Calculated properties

Compound, Space group, Case, Method, Remark, Result, experimental value
Ge₃N₈Si₂Sn, "Imm2, #44", "+2% biaxial strain in the (001) plane, other dimensions held", PBEsol, doubtful, harmonic average of the effective mass of holes over crystal directions 0.946 m_0, -
Al₂Ga₃InN₆, "Cm, #8", +1% biaxial strain in the (001) plane, mBJ, doubtful, harmonic average of the effective mass of holes over crystal directions 0.828 m_0, -
BN, -, sheet, PBE+D4, -, valence band maximum below the vacuum level 5.92 eV, -
BC₇Rb, "Amm2, #38", -, PET-OMAD-S (machine-learned potential), -, E_form -0.10 eV atom⁻¹, -
CdMoO₆Te, -, "freestanding sheet, +0.5% biaxial strain in its plane", LDA, -, mean NN distance 1.843 angstrom; thickness between the outermost atoms 7.590 angstrom; minimum first-shell distance around Mo 1.686 angstrom; d_max from Mo to its first coordination shell 1.845 angstrom, -
I₄PbZn, "P3m1, #156", -1.2% biaxial strain in the (0001) plane, PBE+D3(BJ), -, strain along the (0001) plane normal 0.832 %, -
TiBr₂ (titanium dibromide), "Fm3̄m, #225", -, PBEsol, -, Debye temperature derived from elastic moduli 265.2 K, -
Mg2CdHg3O6, R3, +1% biaxial strain in the (0001) plane, HSE06+D3(BJ), doubtful: it includes the strain energy of another functional's geometry, elastic strain energy 2.241 meV/atom, -
Al4TeSeS2, P3m1, -, PBEsol+D3, doubtful: the gap is so narrow that the bands may be crossed or inverted, calculated lowest direct bandgap 0.945 eV, -
LiCdP, F-43m, on the lattice of LiZnP, PBE+D3, -, harmonic average of the effective mass of holes over crystal directions 0.207 m_0, -
CoOPdTe, "R3m, #160", -, r²SCAN, -, total magnetic moment per atom 0.67 μ_B/atom, -
eta-AuSn₄, "Ccce, #68", -, r²SCAN, -, E_form 0.01 eV atom⁻¹, "AuSn4 (η, Aea2): formation enthalpy -38.7 kJ/mol (273 K)"